wurtzite GaN, complex formed by a Fe atom occupying a Ga lattice site and a Ge atom occupying a Ga lattice site, charge 0, spin 2, about C1 symmetry, nucleus: Ga with 4 N at 1.94 to 1.95 Å, 3.22 Å from the atom with the most spin
functional: r2SCAN on HSE06 geometries
net spin on the atom (in its Voronoi cell): 0.007 electrons

subsurface interstitial H under the N-terminated ε-TaN(10-11) surface, the most weakly bound atom of an adsorbed layer of 9.5 H atoms/nm² (8 per cell), with the others left on the surface, most stable site up to 2.15 Å deep
functional: RPBE on rescaled rev-vdW-DF2 geometries
remark: the same calculation in rev-vdW-DF2 missed its lab check on pure metals
energy relative to H on the surface: 0.91 eV

unpassivated Rh(111) surface, reaction SiMe3* → SiMe2* + Me* (further dissociation; following SiMe3(NMe2) → SiMe3* + NMe2*; the grafted Si is bonded to one Rh of the surface), cell cross-section 0.99 nm² parallel to the surface
functional: RPBE//r2SCAN+rVV10
remark: not checked against measurements; its electronic state is in doubt; r2SCAN+rVV10's magnetism here may be an artefact
reaction energy: 0.21 eV
reaction energy (to the product, at the best site found): 0.03 eV

TiC [Fm-3m], N interstitial defect, N pushes one C aside and takes its lattice position, NH3/H2 atmosphere at 1 bar of each gas, barring compound formation
functional: r2SCAN+rVV10 on rescaled r2SCAN geometries
remark: not checked against measurements; the lowest interstitial has a host atom off its site, which may take a high barrier to reach; in the undisturbed crystal it would dissolve less, bind to vacancies much more strongly and perhaps move faster
log10 of the solubility in N atoms per host atom (100 °C): -20.6
log10 of the solubility in N atoms per host atom (400 °C): -10.4
log10 of the solubility in N atoms per host atom (800 °C): -5.4

interstitial H near the interfaces of the HfO2/SiO2 stack on Si(110), 0.1 Å into the Si from interface 1, the upper (110) face of Si against SiO2, bonded to 1 O at charge +1, bonded to 1 Si at charge -1, Fermi level at the VBM of Si, against H2 molecules
functional: HISS
remark: one site in one model; its depth differs with its charge; not checked against measurements
formation energy (charge +1): -0.15 eV

interstitial H near the interface of GeO2 on Ge(111), 1.5 Å into the amorphous GeO2 from interface 1, bonded to 1 O at charge +1, bonded to 1 O at charge -1
functional: DFT-HSE06
remark: one site in one model; the H stays a proton, with its electrons on the stack's own atoms
net spin moment (charge state -1): 0.00 μB
length of the H atom's shortest bond, to O (charge state -1): 0.975 Å
intrinsic atomic orbital (IAO) charge of the H atom (charge state -1): 0.37 e

initially bare Mo(100), then modified (added N: 5.1 per nm²), recoil ejection of Mo from the surface, kick along the outward normal to the Mo atom, which has 9 Mo-Mo and 2 Mo-N bonds to the surface and lies 0.44 Å below the highest atom, 0.79 nm² cell at 0 K
functional: PBEsol on r2SCAN geometries
remark: the same calculation in r2SCAN missed its lab check on differences between elements' cohesive energies
frozen-atom removal energy (to take neutral Mo far away with every atom frozen): 9.21 eV

HfN [Fm-3m], one Ar atom captured by the N monovacancy, Ar coordination: 6 Hf + 12 N
functional: RPBE on rescaled r2SCAN geometries
remark: not checked against measurements; the small cell strains the interstitial, raising its energy
binding energy of interstitial Ar to the vacancy (positive if they attract, without zero-point energy): 3.49 eV
binding energy of interstitial Ar to the vacancy (positive if they attract, with zero-point energy from r2SCAN): 3.51 eV

the reaction HCOOH* → CHOH* + O* on Ir(111) precovered with 7.8 CO per nm², 1.03 nm² cell
functional: rev-vdW-DF2
remark: this method missed its lab check on clean surfaces' barriers; the layer rearranges into a higher form than its reference, and a lower one may exist; the barrier may be too high, as the path starts above the reactants' lowest state
reverse activation barrier from the separately adsorbed products: 0.77 eV

Ca-doped polar orthorhombic (Pca2_1) ZrO2 with Ca on 3.12% of cation sites, compensating vacancies on 1.56% and uncompensated vacancies on 3.12% of the O sites, zero stress, single Zr31CaO61 SQS cell, homogeneous polarization switching with polar and spacer layers interchanged
functional: HSE06 on r2SCAN+rVV10 geometries
remark: an electronic state is unsure
computed band gap (at the transition state): 1.91 eV

antiferrodistortive SrTiO3, complex formed by a Mg atom occupying a Ti lattice site and a missing O atom, charge +1, spin 1/2, on the O site with 4 Sr and 2 Ti at a mean 2.49 Å, about C1 symmetry, nucleus: Ti with 5 O at 1.76 to 1.95 Å, 1.94 Å from the atom with the most spin
functional: r2SCAN on HSE06 geometries
remark: this charge is never the stable one; some of the distortion may be the host's own; in a test radical the isotropic part was over 25% off the all-electron value
isotropic ⁴⁷Ti hyperfine coupling a: 6.76 MHz
axial ⁴⁷Ti hyperfine coupling b (A∥ = a + 2b): -0.06 MHz

ordered Mg0.125Zn0.875Se [F-43m], Sn atom occupying a Zn lattice site, ordered compound, not a random alloy, Wyckoff site 4b, 4 × Se at d_avg = 2.47 Å
functional: r2SCAN with HSE06 band edges
remark: the host's gap may be too narrow
transition level above valence band (+2/+1): 1.09 eV
transition level below conduction band (+2/+1): 1.40 eV
transition level above valence band (+1/0): 1.52 eV
transition level below conduction band (+1/0): 0.98 eV

SiH3(NMe2) adsorbed on Cu(100), with half a layer of Cl in fourfold hollows (c(2×2)), non-dissociative adsorption, θ = 0.99 nm⁻²
functional: r2SCAN+rVV10
net Bader charge on the adsorbate: 0.06 e
work function change on adsorption: -0.19 eV

bare GaAs(110), reaction Mg(C5H5)2(g) → MgC5H5* + C5H5* (dissociative adsorption; MgC5H5 goes to the Ga atom and C5H5 to the As atom) at two top atoms that face each other across a trough (bare Ga and bare As), cell cross-section 1.35 nm² parallel to the surface
functional: r2SCAN+rVV10
remark: this method missed its lab check on barriers; a lower path may exist
activation barrier (from an intermediate): 2.39 eV
transition-state energy (relative to the separated reactants): 1.40 eV
reverse barrier: 0.44 eV
overall barrier (largest rise from any state to a later one): 2.39 eV

β-Ga2O3 [C2/m], Se atom occupying an O lattice site, net charge +1, electron spin 1/2, host O site with 3 bonds to Ga averaging 1.91 Å, symmetry close to C1
functional: DD-PBE0 on HSE06 geometries
remark: this charge is never the stable one
net spin on all the Ga atoms: 0.05 electrons
net spin on all the O atoms: 0.39 electrons
net spin on all the Se atoms: 0.56 electrons

Ti [P63/mmc], free-standing (0001) slab, 0.93 nm thick,, number of atomic layers: 4, T: 300 K, transport axis: [1-100]
functional: PBEsol on rescaled r2SCAN geometries
remark: not checked against measurements; the relaxation wasn't fully converged; functionals differ widely on its moments
ballistic conductance per width (Fermi level shifted by -0.2 eV): 10.8 G₀/nm
ballistic conductance per width (Fermi level shifted by -0.1 eV): 11.5 G₀/nm
ballistic conductance per width (Fermi level shifted by +0.1 eV): 11.6 G₀/nm
ballistic conductance per width (Fermi level shifted by +0.2 eV): 11.9 G₀/nm

AlN(10-10), with one F on each top Al and one H on each top N, after replacing 1.1 N per nm² by 3 F each, 0.93 nm² cell
functional: HSE06//r2SCAN+rVV10
remark: a rebuilt layer, which a real surface needn't reach
shift of the vacuum level from the unmodified surface (against the potential deep in the slab): 0.28 eV

gas-phase reaction [Y(SiH3)3]2 → 2 Y(SiH3)3
functional: a collision-limit estimate on PBE0-D3(BJ)
remark: not checked against measurements
log10 of an upper bound on the high-pressure rate constant in s⁻¹ (200 °C): -18.3
log10 of an upper bound on the high-pressure rate constant in s⁻¹ (300 °C): -11.2
log10 of an upper bound on the high-pressure rate constant in s⁻¹ (400 °C): -6.3

amorphous InGaZnO4 with 6.9 OH per nm², band of the antisymmetric W-F stretch of F bonded to W (one mode per cell) at the reacting site after the step O-H* + WF6 → O-WF5* + HF, 1.2 nm² cell
functional: r2SCAN+rVV10
remark: not checked against measurements; one small patch, and a learned potential made the glass; the product may have lower forms
infrared intensity (per cell, field normal to the surface): 5.6 km/mol

ZrO2(-111) (monoclinic, hydroxylated, bridging OH at 4.5 nm⁻²), Zr atom (in Br3Zr; bonded to 3 Br, and to 3 O of the surface) of the adsorbed product of the step O-H* + ZrBr4 → O-ZrBr3* + HBr, at a coverage of 0.75/nm²
functional: HSE06 ΔSCF on r2SCAN+rVV10 geometries
remark: its lab check passed, but had no case like this; its calibration, in a metal, may not carry over; the product may have lower forms; less sure for a transition metal in a compound
core-level Zr 3d5/2 binding energy (from the vacuum level of the adsorbate-free surface, calibrated to one measured line): 186.48 eV

V_O + Cl near the Al2O3/Si(001) interface, 0.2 Å into amorphous Al2O3 from interface 1, the upper Si(001) face against Al2O3
functional: HISS
remark: one site in one model; not checked against measurements
passivation reaction energy (negative if exothermic) exchanging atoms with Cl2 molecules (Fermi level at mid-gap of Si): -0.46 eV
passivation reaction energy (negative if exothermic) from HCl, releasing 1/2 H2 (Fermi level at mid-gap of Si): 0.56 eV

m-HfO2(001) between two Ti3AlC(001) contacts, added Si atom (bonded to 4 O at 1.63 to 1.67 Å; 2.9 Å into the monoclinic HfO2(001) from the electrode's outer plane) at Si on Hf's site (2.9 Å into the monoclinic HfO2(001) from the electrode's outer plane) in a stack
functional: PBEsol ΔSCF on r2SCAN geometries
remark: atoms' shifts narrowly missed their lab check; one small model of the interface; the stack's own moments are left out; the oxide's binding energies are probably too high
core-level Si 2p binding energy (from the Fermi level, calibrated to one measured line): 103.34 eV

a bilayer of SnSSe (S-Sn-Se from the bottom) on PtSe2 midway between AbC AcB and AbC BaC stacking, sites lettered from the bottom, anions in capitals, strained to a common lattice
functional: optB86b-vdW
remark: not checked against measurements; rough, as the gap is nearly or fully closed; sensitive to the choice of valence shells
energy relative to AbC AcB stacking: 12.94 meV per unit cell
interlayer spacing between the facing atomic planes: 3.032 Å

Ta4N5 [I4/m], Sc interstitial defect
functional: RPBE on r2SCAN geometries
remark: not checked against measurements
solution energy (against bulk Sc): -1.17 eV

aqueous-phase [Ga(CH2N5)(CH3N5)(OH)2(H2O)], trigonal bipyramidal, singlet, ligand bound by 2 ring N, protonated at ring N; ligand, in any protonation state: 5-aminotetrazolate
functional: B3LYP-D4/C-PCM with no outer waters
highest harmonic wavenumber: 3826 cm-1

Ge(111) with a full Cl monolayer, one per outermost Ge, plus 0.8 adsorbed O per nm², simulation cell with a 1.25 nm² cross-section parallel to the surface
functional: r2SCAN+rVV10
remark: a rebuilt layer, which a real surface needn't reach; from a provisional projection
mean ICOHP of the intact back bonds to Ge before the modification (surface Ge bonded to 1 O of the added atoms): -5.27 eV
mean ICOHP of the intact back bonds to Ge after the modification (surface Ge bonded to 1 O of the added atoms): -5.38 eV

the gas-phase reaction [Sc(SiH3)3]2 → 2 Sc(SiH3)3
functional: ωB97M-V//PBE0-D3(BJ)
remark: not checked against measurements; unsure, as CCSD(T) disagrees
Gibbs energy of reaction at 700 K and 1 bar: 172 kJ/mol

polar o-ZrO2 co-doped on the cation sublattice with Mg (6.25%) and Mo (6.25%), cell and ions relaxed to zero stress, single Zr28Mg2Mo2O64 SQS cell, single-domain state, 1 along the long axis, 3 along P measured from the fluorite phase
functional: DFT-HSE06
remark: not checked against measurements
elastic constant C11: 231 GPa
elastic constant C22: 351 GPa
elastic constant C33: 356 GPa
elastic constant C23: 107 GPa
elastic constant C13: 50 GPa
elastic constant C12: 82 GPa

otherwise H-covered Si(001)-2×1, band of the symmetric Ge-H stretch of GeH3 bonded to Ge (one mode per cell) at the reacting site after the step Ge2H6(g) → Ge2H5* + H* (at the two atoms of one dimer (bare Si and bare Ge)), 2.4 nm² cell
functional: r2SCAN+rVV10
remark: not checked against measurements; the product may have lower forms
infrared intensity (per cell, field normal to the surface): 1.3 km/mol

orthorhombic Sb2Se3 [Pnma], Ag on Sb's site, on the 4c site with 6 Se neighbours at a mean 2.95 Å
functional: DD-RSH-CAM
remark: this charge state isn't settled
distance from the Ag atom to its nearest neighbour, Se (charge +2): 2.64 Å
displacement of the Ag atom from the lattice site (charge +2): 0.84 Å
distance from the Ag atom to its nearest neighbour, Se (charge +1): 2.70 Å
displacement of the Ag atom from the lattice site (charge +1): 0.51 Å
distance from the Ag atom to its nearest neighbour, Se (charge 0): 2.73 Å
displacement of the Ag atom from the lattice site (charge 0): 0.96 Å

AuAl2 [Fm-3m], Ga atom occupying an Au lattice site, chemical potentials bounded by the elemental phases or spontaneous vacancy formation, competing compounds not considered
functional: DFT-r2SCAN
remark: not checked against measurements
solution energy (Au-rich, Ga from bulk Ga): 1.30 eV
solution energy (Al-rich, Ga from bulk Ga): -0.15 eV

gaseous AsCl2(OEt), name: dichloro(ethoxy)arsine
functional: G0W0@ωB97X-D3(BJ)//ωB97X-D3(BJ)
binding energy of occupied level 7 (counted from the highest, with levels of like energy grouped): 12.9 eV
binding energy of occupied level 8 (counted from the highest, with levels of like energy grouped): 13.6 eV
binding energy of occupied level 9 (counted from the highest, with levels of like energy grouped): 14.2 eV
binding energy of occupied level 10 (counted from the highest, with levels of like energy grouped): 14.5 eV
binding energy of occupied level 11 (counted from the highest, with levels of like energy grouped): 15.0 eV
binding energy of occupied level 12 (counted from the highest, with levels of like energy grouped): 16.4 eV